Crystal, Symmetry, System, Theory, Remark, γ_surf [J/m^2]
TiPtAuCu (100), "I-4m2, tetragonal", 5.8 Å thin film, DFT-HSE06, doubtful: it includes the strain energy of another functional's geometry, 1.9
Rb2MgZn2Se4 (010), "C2/m, monoclinic", 8.0 Å thin film, PET-OMat-S (machine-learned potential), -, 0.4
YCo2In (001), "Pmma, orthorhombic", 21.2 Å thin film, DFT-HSE06, doubtful: it includes the strain energy of another functional's geometry, 1.0
YAu3 (001), "Pmmn, orthorhombic", 10.2 Å thin film, DFT-HSE06, doubtful: it includes the strain energy of another functional's geometry, 1.3
Co2Ni (110), "I4/mmm, tetragonal", 3.4 Å thin film, DFT-r2SCAN, doubtful: it includes the strain energy of another functional's geometry, 2.4
Y5GeTe4 (001), "I4/m, tetragonal", 12.0 Å thin film, DFT (LDA), doubtful: it includes the strain energy of another functional's geometry, 0.6
VCo3Ga2 (101), "P4/mmm, tetragonal", 10.4 Å thin film, DFT-HSE06, doubtful: it includes the strain energy of another functional's geometry, 2.2
Sc2ZrGa2 (101), "P4/mbm, tetragonal", 12.3 Å thin film, DFT-PBEsol, "doubtful: the cells may differ in a second way, such as a distortion that only some of them made, so their differences needn't come from the stated change", 1.6
LaCuO3, P21/c, "(100) surface, 12.8 Å film", DFT-PBEsol, -, 0.7
strontium lanthanum gallate (SrLaGaO4), "I4mm, tetragonal", "(100) facet, 3.8 Å thin film", DFT-HSE06, -, 0.9
SrMgZn2F8 (010), "Cmmm, orthorhombic", 7.0 Å thin film, DFT-PBEsol, -, 0.4
Hf2VC3 (10-10), "P-3m1, trigonal", 10.9 Å thin film, DFT (LDA), doubtful: it includes the strain energy of another functional's geometry, 3.2